First-principles data

tetragonal PbTiO3 [P4mm], Si on O's site, on the 1b site with 1 Ti neighbours at a mean 1.76 Å by DFT-r2SCAN => nearest-neighbour Si–O distance, charge state +6 1.68 Å, displacement of Si from the lattice site in charge state +6 3.51 Å, nearest-neighbour Si–O distance, charge state +2 1.73 Å, displacement of Si from the lattice site in charge state +2 1.32 Å, nearest-neighbour Si–Ti distance, charge state -2 2.32 Å, displacement of Si from the lattice site in charge state -2 0.14 Å
magnesium at the Σ3 (112)[11̄0] symmetric tilt grain boundary in fcc rhodium, substituting on the most compressed Rh site, one solute atom per 0.71 nm² by DFT-r2SCAN (remark: this method missed its lab check) => energy change on moving the solute from a substitutional site in bulk Rh to the segregation site 0.11 eV
non-crystalline HfO₂, reaction Hf-O + NH3 → Hf-NH2 + H-O of one molecule with one Hf-O bond, at one 2.25 Å bond picked as typical, with the attacked Hf bonded to 6 O, and the leaving O to 3 Hf at angles of 106° and 140° to the bond by rev-vdW-DF2 on r2SCAN+rVV10 geometries (remark: not checked against measurements; a learned potential made the glass; other bonds change too; the search is unsure in glasses with a metal) => reactant complex energy with respect to the isolated molecule and the empty glass 0.86 eV
Al(N(CH3)2)2(iPr-amd) adsorbed on Al/Co-terminated CoAl(110), iPr-amd: N,N'-diisopropylacetamidinate by RPBE//rev-vdW-DF2 (remark: the same calculation in rev-vdW-DF2 missed its lab check) => binding energy to the surface (negative if bound) 0.51 eV, ΔEf [Al(s), CH₄(g), NH₃(g), H₂(g) reference] 12.23 eV
gas-phase ion-pair formation e⁻ + RhCp(CO)(N2) → RhCp(N2)⁻ + CO⁺ + e⁻ by ωB97M-V//ωB97X-D3(BJ) (remark: not checked against measurements) => 0 K thermochemical limit for the reaction 15.17 eV
a-SiOₓ (x = 1.75, Si₄₀O₇₀ model), one H2 molecule by PBE0-D3(BJ) on r2SCAN+rVV10 geometries (remark: not checked against measurements; the glass is a bond-switching model) => dissolution energy at the most favourable site (referenced to the free gas, negative for binding, 5-cell median) -0.16 eV
ferroelectric o-phase (Pca21) Hf₀.₅Zr₀.₅O₂ (111) layer between two grounded Ru (0001) contacts, 6 cation planes thick, ordered alloy, hcp Ru strained to fit the film, abrupt single-domain model, polarization counted from cubic fluorite, with Si in place of all the outermost cations at its top interface, polarized away from the top interface, at the interface that the polarization points toward by r2SCAN+rVV10 (remark: not checked against measurements; the film became distorted at an interface) => areal density of contacts between oxygen in the film and ruthenium in the electrode 6.6 per nm², shortest O(film)–Ru(electrode) distance 2.04 Å, average O(film)–Ru(electrode) contact distance 2.09 Å, areal density of contacts between zirconium in the film and ruthenium in the electrode 17.7 per nm², shortest Zr(film)–Ru(electrode) distance 2.94 Å, average Zr(film)–Ru(electrode) contact distance 3.39 Å
Mg-Ta co-doped wurtzite AlN with 25% Mg and 12.5% Ta on the cation sites, stress-free, one quasi-random Al30Mg12Ta6N48 cell, lowest unconstrained path found for polarization reversal in 48 formula units by DFT (LDA) (remark: not checked against measurements) => polarisation switching barrier 36.0 meV per formula unit
polar orthorhombic (Pca21) HfO2 with W on 12.5% of the cation sites and compensating vacancies on 6.25% of the cation sites, stress-free, one quasi-random Hf26W4O64 cell, single domain, axis 1 the long one and 3 along the polarization as counted from fluorite by DFT-PBEsol (remark: not checked against measurements; uncertain, as one strain is very soft) => d33 -2.5 pm/V, d31 -10.9 pm/V, d32 -2.6 pm/V, d15 -12.1 pm/V, d24 8.1 pm/V
cubic rocksalt (B1) AlN with 8.33% chromium substitution on the cation sublattice, stress-free, one quasi-random Al44Cr4N48 cell by r2SCAN+rVV10 (remark: not checked against measurements; an electronic state is unsure) => a-axis lattice constant 4.046 Å
gas-phase ion-pair formation e⁻ + GaMe(SMe) → GaMe⁺ + SMe⁻ + e⁻ by ωB97M-V//ωB97X-D3(BJ) (remark: not checked against measurements) => 0 K thermochemical limit for the reaction 7.76 eV
pristine Ru(0001), reaction [C2H3O2]* + Ru(EtCp)(dmpd) → dmpd* + [C2H3O2]Ru(EtCp)* (Ru(EtCp)(dmpd) = (2,4-dimethylpentadienyl)(ethylcyclopentadienyl)ruthenium) at a full inhibitor layer of acetic acid (bound by AcOH → C2H3O2* + ½ H2; 7.6 per nm²), less one molecule per cell,, 1.57 nm² cell by r2SCAN+rVV10 (remark: not checked against measurements; from a constrained structure, not a true saddle) => ΔETS (vs. separated reactants) 4.16 eV, activation barrier from the adsorbed state 4.74 eV
dissociative (e,2e) reaction of gas-phase LaCl₂I leading to neutral LaClI and the Cl⁺ ion by B2GP-PLYP-D3(BJ)//ωB97X-D3(BJ) (remark: not checked against measurements) => 0 K thermochemical limit for the reaction 18.06 eV
monoclinic HfO2(010) between Pt(111) electrodes, Hf atom (bonded to 6 O at 2.04 to 2.36 Å and 1 Pt at 2.73 Å; 2.5 Å into the monoclinic HfO2(010) from the electrode's outer plane) in a stack by LAK ΔSCF on r2SCAN geometries (remark: atoms' shifts narrowly missed their lab check; one small model of the interface; the shift's zero is unsure by a few tenths of an eV; the frozen core made Hf's shifts 21% too large in test molecules) => ΔEB(Hf 4f) relative to the m-HfO₂(010) average taken 3–5.5 Å from the metal electrode -0.37 eV
an isolated pair of neutral O and Co atoms, lowest electronic state found, positive if the Co end is positive by scalar-relativistic r2SCAN => μ at 0.4 Å separation -0.67 D, μ at 0.45 Å separation 0.05 D, μ at 0.5 Å separation -0.55 D, μ at 0.6 Å separation -1.26 D, μ at 0.7 Å separation -1.65 D, μ at 0.8 Å separation -1.74 D
amorphous indium gallium zinc oxide with an atomic ratio of In:Ga:Zn = 3:1:2, In atom (bonded to 6 O; 3.87 Å from the defect) at interstitial H (charge +1; as a hydroxyl; nearest metals Zn at 2.3 Å, Ga at 2.4 Å, Zn at 2.7 Å, In at 2.8 Å and Ga at 2.9 Å) by DFT-r2SCAN (remark: such values missed their lab check, which had only other elements; a learned potential made the glass) => C_Q(¹¹⁵In) -225 MHz, ηQ 0.23